First-principles data

## Ba$_{2}$RuH$_{6}$(1 1 1) slab (space group Fm$\bar{3}$m, No. 225)
r2SCAN+rVV10 results
surface energy γ: 0.55 J m⁻²